First-principles data

α-Al2O3(1-102) (hydroxylated, terminal OH 4.1/nm², bridging OH 4.1/nm²), ordered monolayer of the aminosilane C22H49NSi (O-H* + R-SiMe2(NMe2) → O-SiMe2R* + HNMe2, R = octadecyl)
functional: BEEF-vdW on rev-vdW-DF2 geometries
remark: not checked against measurements; a small difference, which magnifies errors
incremental reaction energy per added molecule (2.05 → 2.74 nm⁻², negative if exothermic): -1.0 eV

bare tetragonal SrTiO3(001), SrO-ended, ordered monolayer of the sulfonic acid C6H6O3S (R-SO3H → RSO3* + H*, R = phenyl, H* on a surface anion)
functional: rev-vdW-DF2
remark: not checked against measurements; a small difference, which magnifies errors
incremental reaction energy per added molecule (2.20 → 3.30 nm⁻², negative if exothermic): -2.9 eV

bare Rh(111), ordered monolayer of the thiol C12H23F3S (R-SH → RS* + ½ H2, R = 12,12,12-trifluorododecyl)
functional: r²SCAN+rVV10 on rev-vdW-DF2 geometries
remark: not checked against measurements; a small difference, which magnifies errors
incremental reaction energy per added molecule (3.22 → 4.02 nm⁻², negative if exothermic): -3.3 eV
incremental reaction energy per added molecule (4.02 → 4.60 nm⁻², negative if exothermic): -2.4 eV

α-quartz SiO2(0001) surface with a geminal silanol density of 9.7 nm⁻², ordered monolayer of the aminosilane C15H36N2Si (O-H* + R-SiMe2(NMe2) → O-SiMe2R* + HNMe2, R = 11-aminoundecyl)
functional: BEEF-vdW on rev-vdW-DF2 geometries
remark: not checked against measurements; a small difference, which magnifies errors
incremental reaction energy per added molecule (1.95 → 2.44 nm⁻², negative if exothermic): -1.0 eV
incremental reaction energy per added molecule (2.44 → 3.25 nm⁻², negative if exothermic): 1.5 eV

bare NiAl(110), ordered monolayer of the thiol C2H6S (R-SH → RS* + ½ H2, R = ethyl)
functional: rev-vdW-DF2
remark: not checked against measurements; a small difference, which magnifies errors
incremental reaction energy per added molecule (3.46 → 4.33 nm⁻², negative if exothermic): -1.1 eV

Re(0001) (clean surface), ordered monolayer of the phosphonic acid C8H19O3P (R-PO(OH)2 → RPO3H* + ½ H2, R = octyl)
functional: r²SCAN+rVV10 on rev-vdW-DF2 geometries
remark: not checked against measurements; a small difference, which magnifies errors
incremental reaction energy per added molecule (3.81 → 4.36 nm⁻², negative if exothermic): -3.6 eV
incremental reaction energy per added molecule (4.36 → 5.08 nm⁻², negative if exothermic): -3.4 eV

bare wurtzite ZnO(10-10), ordered monolayer of the phosphonic acid C11H23O3P (R-PO(OH)2 → RPO3H* + H*, R = undec-10-enyl, H* on a surface anion)
functional: BEEF-vdW on rev-vdW-DF2 geometries
remark: not checked against measurements; a small difference, which magnifies errors; at one density or more, protons moved, so the layer isn't quite the equation's product
incremental reaction energy per added molecule (2.39 → 2.98 nm⁻², negative if exothermic): -3.9 eV

bare RuO2(110), ordered monolayer of the sulfonic acid C4H10O3S (R-SO3H → RSO3* + H*, R = butyl, H* on a surface anion)
functional: rev-vdW-DF2
remark: not checked against measurements; r2SCAN+rVV10's magnetism here may be an artefact; a small difference, which magnifies errors; at one density or more, without spin, though the layer may be magnetic
incremental reaction energy per added molecule (2.55 → 3.40 nm⁻², negative if exothermic): -1.1 eV

bare GaN(10-10), ordered monolayer of the phosphonic acid C12H11O3P (R-PO(OH)2 → RPO3H* + H*, R = biphenyl-4-yl, H* on a surface anion)
functional: r²SCAN+rVV10 on rev-vdW-DF2 geometries
remark: not checked against measurements; a small difference, which magnifies errors; at one density or more, protons moved, so the layer isn't quite the equation's product
incremental reaction energy per added molecule (2.43 → 3.04 nm⁻², negative if exothermic): -6.9 eV
incremental reaction energy per added molecule (3.04 → 4.06 nm⁻², negative if exothermic): -2.8 eV

Ni(111) (clean surface), ordered monolayer of the alcohol C10H5F17O (R-OH → RO* + ½ H2, R = 1H,1H,2H,2H-perfluorodecyl)
functional: r²SCAN+rVV10 on rev-vdW-DF2 geometries
remark: not checked against measurements; a small difference, which magnifies errors
incremental reaction energy per added molecule (2.40 → 2.75 nm⁻², negative if exothermic): -0.8 eV
incremental reaction energy per added molecule (2.75 → 3.21 nm⁻², negative if exothermic): -3.0 eV

bare rutile SnO2(110), ordered monolayer of the carboxylic acid C9H18O2 (R-COOH → RCOO* + H*, R = octyl, H* on a surface anion)
functional: BEEF-vdW on rev-vdW-DF2 geometries
remark: not checked against measurements; sensitive to the slab's thickness; a small difference, which magnifies errors
incremental reaction energy per added molecule (2.33 → 3.11 nm⁻², negative if exothermic): -2.2 eV

Pt(111) (clean surface), ordered monolayer of the alkyne C8H6 (R-C≡CH → RCC* + ½ H2, R = phenyl)
functional: rev-vdW-DF2
remark: not checked against measurements; a small difference, which magnifies errors
incremental reaction energy per added molecule (3.75 → 4.28 nm⁻², negative if exothermic): -1.0 eV

unpassivated (110) face of rutile-structured TiO2, ordered monolayer of the carboxylic acid C12H24O3 (R-COOH → RCOO* + H*, R = 11-hydroxyundecyl, H* on a surface anion)
functional: BEEF-vdW on rev-vdW-DF2 geometries
remark: not checked against measurements; sensitive to the slab's thickness; a small difference, which magnifies errors
incremental reaction energy per added molecule (2.61 → 3.49 nm⁻², negative if exothermic): -2.0 eV

bare rutile GeO2(110), ordered monolayer of the carboxylic acid C7H6O2 (R-COOH → RCOO* + H*, R = phenyl, H* on a surface anion)
functional: optB88-vdW on rev-vdW-DF2 geometries
remark: not checked against measurements; sensitive to the slab's thickness; a small difference, which magnifies errors
incremental reaction energy per added molecule (2.80 → 3.74 nm⁻², negative if exothermic): -2.3 eV
incremental reaction energy per added molecule (3.74 → 4.20 nm⁻², negative if exothermic): -1.6 eV

Ag(111) (clean surface), ordered monolayer of the phosphonic acid C12H11O3P (R-PO(OH)2 → RPO3H* + ½ H2, R = biphenyl-4-yl)
functional: BEEF-vdW on rev-vdW-DF2 geometries
remark: not checked against measurements; a small difference, which magnifies errors
incremental reaction energy per added molecule (3.47 → 3.97 nm⁻², negative if exothermic): -0.9 eV
incremental reaction energy per added molecule (3.97 → 4.63 nm⁻², negative if exothermic): -1.1 eV

Ti(0001) (clean surface), ordered monolayer of the carboxylic acid C5H10O2 (R-COOH → RCOO* + ½ H2, R = butyl)
functional: optB88-vdW on rev-vdW-DF2 geometries
remark: not checked against measurements; r2SCAN+rVV10's magnetism here may be an artefact; a small difference, which magnifies errors; at one density or more, a carboxylate has bent over, and binds through its carbon too; at one density or more, without spin, though the layer may be magnetic
incremental reaction energy per added molecule (3.85 → 4.49 nm⁻², negative if exothermic): -5.3 eV
incremental reaction energy per added molecule (4.49 → 5.39 nm⁻², negative if exothermic): -3.2 eV

Al(111) (clean surface), ordered monolayer of the carboxylic acid C12H24O2 (R-COOH → RCOO* + ½ H2, R = undecyl)
functional: r²SCAN+rVV10 on rev-vdW-DF2 geometries
remark: not checked against measurements; a thicker slab binds a little more weakly; a small difference, which magnifies errors
incremental reaction energy per added molecule (3.63 → 4.15 nm⁻², negative if exothermic): -2.7 eV
incremental reaction energy per added molecule (4.15 → 4.84 nm⁻², negative if exothermic): -2.8 eV

bare monoclinic HfO2(001), ordered monolayer of the thiol C6H5F9S (R-SH → RS* + H*, R = 1H,1H,2H,2H-perfluorohexyl, H* on a surface anion)
functional: r²SCAN+rVV10 on rev-vdW-DF2 geometries
remark: not checked against measurements; the surface may rebuild to a lower form; a small difference, which magnifies errors
incremental reaction energy per added molecule (2.53 → 3.79 nm⁻², negative if exothermic): -2.0 eV

Cu(110) (clean surface), ordered monolayer of the amine C18H39N (R-NH2 → RNH2*, R = octadecyl)
functional: rev-vdW-DF2
remark: not checked against measurements; a thicker slab binds a little more weakly; a small difference, which magnifies errors
incremental reaction energy per added molecule (3.72 → 4.46 nm⁻², negative if exothermic): -2.3 eV
incremental reaction energy per added molecule (4.46 → 5.58 nm⁻², negative if exothermic): -1.6 eV

Si(111) with every atop Si site capped by one H atom, ordered monolayer of the alkene C8H3F5 (Si-H* + R-CH=CH2 → Si-CH2CH2R*, R = pentafluorophenyl)
functional: optB88-vdW on rev-vdW-DF2 geometries
remark: not checked against measurements; a small difference, which magnifies errors
incremental reaction energy per added molecule (2.61 → 3.13 nm⁻², negative if exothermic): -2.4 eV
incremental reaction energy per added molecule (3.13 → 3.91 nm⁻², negative if exothermic): -2.8 eV

clean TiN(100) surface, ordered monolayer of the sulfonic acid C4H10O3S (R-SO3H → RSO3* + ½ H2, R = butyl)
functional: BEEF-vdW on rev-vdW-DF2 geometries
remark: not checked against measurements; a small difference, which magnifies errors
incremental reaction energy per added molecule (3.20 → 3.74 nm⁻², negative if exothermic): -1.2 eV
incremental reaction energy per added molecule (3.74 → 4.48 nm⁻², negative if exothermic): -2.2 eV

Ru(10-10) (clean surface), ordered monolayer of the carboxylic acid C9H18O2 (R-COOH → RCOO* + ½ H2, R = octyl)
functional: optB88-vdW on rev-vdW-DF2 geometries
remark: not checked against measurements; a small difference, which magnifies errors
incremental reaction energy per added molecule (3.49 → 4.36 nm⁻², negative if exothermic): -3.1 eV

fully OH-capped 4H-SiC(0001) surface, one OH per topmost Si, ordered monolayer of the aminosilane C14H16F17NSi (O-H* + R-SiMe2(NMe2) → O-SiMe2R* + HNMe2, R = 1H,1H,2H,2H-perfluorodecyl)
functional: r²SCAN+rVV10 on rev-vdW-DF2 geometries
remark: not checked against measurements; on the hexagonally stacked one of this polytype's two terraces; a small difference, which magnifies errors; at one density or more, the reference surface relaxed to a lower form
incremental reaction energy per added molecule (2.04 → 2.44 nm⁻², negative if exothermic): 0.0 eV
incremental reaction energy per added molecule (2.44 → 3.05 nm⁻², negative if exothermic): -1.1 eV

clean TiC(100) surface, ordered monolayer of the thiol C6H6S (R-SH → RS* + ½ H2, R = phenyl)
functional: optB88-vdW on rev-vdW-DF2 geometries
remark: not checked against measurements; a small difference, which magnifies errors
incremental reaction energy per added molecule (3.06 → 3.57 nm⁻², negative if exothermic): -1.0 eV
incremental reaction energy per added molecule (3.57 → 4.29 nm⁻², negative if exothermic): -0.5 eV